Simulation summary

r²SCAN+rVV10 run on wurtzite ZnO with 33.3% Mg on the cation sublattice, (0001) film at 0% biaxial strain, one quasi-random Zn32Mg16O48 cell, lowest unconstrained path found for polarization reversal in 48 formula units finished: volume per cation site (at the transition state) = 23.79 Å³, c/a ratio (at the transition state) = 1.617, calculated band gap (at the transition state) = 2.0 eV
r²SCAN+rVV10 run on Li and Al co-doped wurtzite ZnO (16.7% and 16.7% of cation sites, respectively), stress-free, one quasi-random Zn32Li8Al8O48 cell (remark: the same calculation in HSE06 missed its lab check) finished: calculated band gap (counting any defect levels) = 1.4 eV
scalar-relativistic Hartree-Fock run on two-atom system of uncharged Ca and Tl in free space, lowest electronic state found, relative to the separate atoms (remark: not checked against measurements; lacks spin-orbit coupling, which matters here) finished: interaction energy (2.8 Å apart) = 0.261 eV
one-shot HSE06 on r²SCAN+rVV10 orbitals and geometries run on a free-standing (100) film of 4 cation layers cut from body-centred tetragonal (P42/mnm) GaN, indexed on a 5.5 × 5.5 × 3.2 Å cell, bare (remark: not checked against measurements; the k-mesh can miss a band edge) finished: electron affinity (from the bulk band edge, mean of both faces) = 3.31 eV
one-shot HSE06 on r²SCAN+rVV10 orbitals and geometries run on a free-standing (011) film of 8 cation layers cut from monoclinic (P21/c) HfO2, with 2 H2O taken up on each face per 37 Å² cell (remark: the same calculation in r2SCAN+rVV10 missed its lab check) finished: surface energy (mean of both faces, relative to the crystal and free H2O at 0 K) = 0.2 J/m2, energy change from the bare film (per H2O taken up, negative if favorable) = -1.701 eV
B2GP-PLYP-D3(BJ)//ωB97X-D3(BJ) run on the gas-phase ion-pair formation e⁻ + MoCl2(NCMe)2 → MoCl(NCMe)2⁺ + Cl⁻ + e⁻, NCMe: acetonitrile (remark: not checked against measurements) finished: thermochemical threshold energy at 0 K = 6.15 eV
CCSD(T)//ωB97X-D3(BJ) run on dissociative electron attachment to gas-phase TaCl2Br yielding Cl⁻ and TaClBr (remark: not checked against measurements; a ground state's spin is unsure) finished: thermochemical threshold energy at 0 K = 1.14 eV
HSE06-D3(BJ)//r²SCAN+rVV10 run on amorphous TiO2 with 4.1 OH per nm², reaction Ru(EtCp)(NC4H4) → RuC11H13N(H)* (in which the surface's O-H bond parts, with what it took from the surface in brackets; Ru(EtCp)(NC4H4) = (ethylcyclopentadienyl)(pyrrolyl)ruthenium), 1.46 nm² cell (remark: not checked against measurements; one patch of a glass that a learned potential made) finished: reaction energy (from the separated reactants to the adsorbed products) = -1.98 eV